First-principles data

alpha-cristobalite SiO₂ (101) surface, single silanol coverage 4.9 /nm², reaction O-SbCl2* + H2O → O-SbCl(OH)* + HCl (co-reactant's ligand exchange; following O-H* + SbCl3 → O-SbCl2* + HCl; the grafted Sb is bonded to one O of the surface), slab model with a 1.63 nm² lateral cell; rev-vdW-DF2//r²SCAN+rVV10 (remark: not checked against measurements); adsorption energy before reaction (negative if bound) -0.74 eV; reaction energy (from the separated reactants to the separated products) 0.44 eV; reaction energy (from the separated reactants to the separated products, at the best site found) 0.33 eV; reaction energy (from the separated reactants to the adsorbed products, before desorption) 0.02 eV; desorption energy of the gaseous product 0.41 eV
bare GaAs(110) following bromine adsorption, 11.8 × 10¹⁴ cm⁻² Br added, reaction Br(g) → Br(surface), periodic surface cell, 1.35 nm² in area; RPBE//r²SCAN+rVV10 (remark: r2SCAN+rVV10 missed its lab check on metals; a rebuilt layer, which a real surface needn't reach); mean reaction energy (from zero up to this coverage) -2.09 eV
amorphous Ga₂O₃ (a-Ga₂O₃), Ga atom (bonded to 4 O; to 5 O without the defect; 2.28 Å from the defect) at an O vacancy (charge 0; the missing O was bonded to 3 Ga; nearest metals Ga at 1.4 Å, Ga at 1.5 Å, Ga at 2.3 Å, Ga at 3.3 Å and Ga at 3.3 Å); DFT-r2SCAN (remark: not checked against measurements; a learned potential made the glass; with the core hole its sign may differ); initial-state Ga 1s binding-energy shift (relative to its element's mean in the defect-free film) 0.54 eV; initial-state Ga 1s binding-energy shift (relative to the same atom without the defect) 0.33 eV
mixed H/Br-terminated Si(111) obtained by exchanging 5.2 H per nm² for Br on the fully H-capped top Si atoms, one impact of a neutral 25 eV Ar atom, 0° incidence, line of flight 0.73 Å from Br located 2.2 Å above the top and 0.72 Å from Si located at the top, surface temperature 0 K, at the frame of greatest force on the projectile; r²SCAN molecular dynamics (remark: one trajectory, not a mean); force on the projectile 42.2 eV/Å; distance from the projectile to the nearest Br atom 1.64 Å; depth of the projectile (below the host's highest atom, negative above it) -3.45 Å; kinetic energy of the projectile 6.32 eV
Ru-for-Ta substitution in amorphous Ta₅₀N₃₂O₁₈, average over sites; PBEsol on r²SCAN geometries (remark: not checked against measurements; a learned potential made the glass; some hops differ from the host atom's; sites were chosen for an easy hop of the host's atom); binding energy to a neighbouring Ta vacancy (positive if they attract) -0.50 eV
gas-phase dissociative electron attachment e⁻ + BMe3(SMe2) → BMe2(SMe2)⁻ (as loosely held pieces) + CH3; PBE0-D3(BJ)//ωB97X-D3(BJ) (remark: not checked against measurements); thermochemical threshold energy at 0 K 2.72 eV
N₂H₄* → NH₂NH* + H*, Ru(10-15), 2.4 Me-amd nm⁻² precoverage, 1.69 nm² cell, Me-amd: N,N'-dimethylacetamidinate; rev-vdW-DF2 (remark: this method missed its lab check on clean surfaces' barriers; the barrier may be too high, as the path starts above the reactants' lowest state); activation barrier from the adsorbed reactant 0.81 eV; reverse activation barrier from the separately adsorbed products 1.13 eV
ordered Hf₀.₅Zr₀.₅O₂ (Pc), carbon on the oxygen site adjacent to tantalum on the hafnium site (CO–TaHf), polar orthorhombic phase, Hf and Zr in alternate (001) planes, charge 0, spin 1/2, on the O site with 2 Hf and 1 Zr at a mean 2.11 Å, about C1 symmetry, nucleus: O with 2 Hf at 2.05 to 2.15 Å and 1 Zr at 2.14 Å, 2.72 Å from the atom with the most spin; DFT-HSE06 (remark: this charge is never the stable one); isotropic ¹⁷O hyperfine coupling a -17.2 MHz; axial ¹⁷O hyperfine coupling b (A∥ = a + 2b) -6.17 MHz; quadrupole coupling eQVzz/h of ¹⁷O 1.69 MHz; field-gradient asymmetry η 0.43; net spin on the atom (in its Voronoi cell) 0.040 electrons; net s spin on the atom (in its PAW sphere) 0.002 electrons
second saddle point on the aqueous HF₂⁻ cleavage path of the Si-Si bond of SiH(SiH₃)₂-SiH₃ (cluster model of silicon), 2 further explicit waters, etchant at 1 mol/L, associative path; at this point: Si-Si breaks; ωB97M-V/SMD//B3LYP-D4; Si-Si Wiberg bond order (bond to the leaving group) 0.58; intrinsic atomic orbital charge on the central Si 0.46 e; intrinsic atomic orbital charge on the leaving Si -0.01 e
4H-silicon carbide (P6₃mc), scandium on the silicon site adjacent to a carbon vacancy defect (ScSi–VC), 4H polytype, charge -2, spin 1/2, on the hexagonal site of C and the quasi-cubic site of Si, about Cs symmetry, nucleus: Si with 3 C at 1.91 to 1.92 Å, 2.67 Å from the atom with the most spin; DFT-HSE06 (remark: the isotropic part lacks core polarization); isotropic ²⁹Si hyperfine coupling a 26.1 MHz; axial ²⁹Si hyperfine coupling b (A∥ = a + 2b) 1.01 MHz
RP-phase Sr₅Ti₄O₁₃ co-doped with 2 K at the Sr site and 2 Ta at the Ti site per 2 f.u., lowest-energy configuration found, zero stress, space group C2; DD-PBE0 on r²SCAN+rVV10 geometries (remark: not checked against measurements); theoretical band gap 3.73 eV
amorphous In-Ga-Zn oxide (In:Ga:Zn = 3:1:2), Zn atom (neighbours O at 1.91, 1.95 and 2.07 Å; H at 1.65 Å; nearest metal Zn at 2.72 Å; 1.65 Å from the defect) at an O vacancy with one H 2.8 Å away (charge -1; as H on metal; the missing O was bonded to 2 In, 1 Ga and 1 Zn; the metals nearest to the vacant site are In at 1.5 Å, In at 2.1 Å, Zn at 2.2 Å, Ga at 2.2 Å and Ga at 3.4 Å); DFT-r2SCAN (remark: such values missed their lab check; a learned potential made the glass; metals trap two of the electrons, and in HSE06 such forms are almost never as stable as charge +1); quadrupole coupling C_Q of ⁶⁷Zn 27.1 MHz; field-gradient asymmetry η 0.28
niobium (Im-3m), vacancy-mediated migration of silver, substitutional on the Nb site, paired with V_Nb; PBEsol on r²SCAN geometries (remark: not checked against measurements); migration barrier (in all three dimensions) 0.90 eV; top of the highest hop in which the guest moves (above the lowest guest-vacancy pair) 0.90 eV; solute-vacancy binding energy (positive if they attract) 0.20 eV
rutile tin dioxide (P4₂/mnm), scandium on the tin site (ScSn), charge 0, spin 1/2, about Cs symmetry, nucleus: Sn with 6 O at 2.00 to 2.16 Å, 2.16 Å from the atom with the most spin; PBEsol on HSE06 geometries; net spin on the atom (in its Voronoi cell) -0.005 electrons
non-crystalline ZrSiO₄, reaction Si-O + H2 → Si-H + H-O of one molecule with one Si-O bond, typical 1.67 Å Si–O bond, attacked Si bonded to 4 O, leaving O to 1 Si and 2 Zr at angles 126°, 129° to the bond, without the molecule; r²SCAN+rVV10 (remark: a learned potential made the glass); Bader charge of the attacked Si 3.23 e; Bader charge of the leaving O -1.52 e
Ti(CH₃)Cl₃ adsorbed on the Al-terminated (110) face of Al₃Ti after preadsorption of 7.1 CH₃ species per nm², slab area 1.4 × 10⁻¹⁴ cm² per cell; r²SCAN+rVV10//rev-vdW-DF2 (remark: the same calculation in rev-vdW-DF2 missed its lab check on clean surfaces; an adsorbed state may be short-lived; the layer has a lower arrangement that the search missed; the search may have missed a lower arrangement of the layer; the layer is metastable; it binds differently on the clean surface); change in adsorption energy from the clean surface (positive if weaker) 1.96 eV
amorphous phase of In-Ga-Zn-O with 1:3:6 cation stoichiometry, O atom (neighbours Ga at 1.82 Å (which has 4 O), Ga at 1.83 Å (3 O), Zn at 2.08 Å (4 O); 2.69 Å from the defect) at an O vacancy holding one H (charge +1; as H on metal; the missing O was bonded to 2 Ga and 1 Zn; nearest metals Ga at 1.8 Å, Ga at 1.8 Å, Zn at 2.6 Å, Zn at 3.2 Å and Ga at 3.4 Å); r²SCAN ΔSCF (remark: not checked against measurements; a learned potential made the glass; without the cell's charged background, about 0.2 eV higher per unit of positive charge); core-level O 1s binding-energy shift (relative to its element's mean in the defect-free film) 0.93 eV
aluminum nitride, hafnium on the aluminum site adjacent to interstitial nitrogen (Hf(Al)–Nᵢ), charge 0, atom: Hf with 6 N at 2.03 to 2.86 Å, part of the defect; DFT-r2SCAN; Bader charge of Hf (ground state) 2.24 e
reaction Mo((CH3)3CNH)((CH3)3CN)N* + H* → Mo((CH3)3CN)N* + (CH3)3CNH2* on Mo/N-terminated β-Mo2N(001); harmonic transition-state theory on rev-vdW-DF2 (remark: this method missed its lab check on barriers; the program warned about an electronic state; the barrier may be far too high, as the path may not begin at the reactant's lowest pose; only an estimate, as no saddle converged); log10 of the backward rate constant in s⁻¹ (300 °C, per site at unit coverages) 5.8
amorphous In-Ga-Zn oxide (In:Ga:Zn = 3:1:1), O atom (bonded to 2 In, 1 Ga and 1 Zn; 3.50 Å from the defect) at an O vacancy with one H 2.7 Å away (charge -1; as H on metal; the missing O was bonded to 4 In; the metals nearest to the vacant site are In at 1.9 Å, In at 2.3 Å, In at 2.6 Å, In at 2.7 Å and In at 2.8 Å); LAK on r²SCAN geometries (remark: such values missed their lab check; a learned potential made the glass; it may ionize in a larger cell; metals trap two of the electrons, and in HSE06 such forms are almost never as stable as charge +1); quadrupole coupling C_Q of ¹⁷O 2.87 MHz
bare α-Al2O3(0001), surface O atom (bonded to 3 Al, and to Ta of the adsorbate; 0.2 Å above the adsorbate-free surface's top heavy atom) beside intact adsorbed Ta(NtBu)(NEt2)3, coverage 0.73 per nm²; r²SCAN+rVV10 (remark: partly dissociated, with a bond stretched by over 18%); shortest bond length O-Al 1.81 Å; longest bond length O-Al 2.26 Å; bond length O-Ta (to the adsorbate) 2.18 Å
second intermediate in the aqueous cleavage of the Si-Si bond of SiF3-Si(SiH3)2GeH3 (a cluster model of SiGe) by HF, 3 further explicit waters, etchant at 1 mol/L, associative path; at this point: adduct; ωB97M-V/SMD//B3LYP-D4; Si-Si Wiberg bond order (bond to the leaving group) 0.79; intrinsic atomic orbital charge on the central Si 1.72 e; intrinsic atomic orbital charge on the leaving Si -0.23 e; Si-O Wiberg bond order (new bond) 0.30
gas-phase ion-pair formation e⁻ + MnCpF → MnCp⁺ + F⁻ + e⁻; CCSD(T)//ωB97X-D3(BJ) (remark: not checked against measurements); thermochemical threshold energy at 0 K 8.94 eV
Ti2AlC (P63/mmc), Re migration by the interstitial mechanism; DFT-r2SCAN (remark: not checked against measurements); migration barrier (within the (001) plane) 0.83 eV; upper bound on the migration barrier (in all three dimensions) 7.13 eV; solution energy at the highest saddle (against bulk Re) 2.48 eV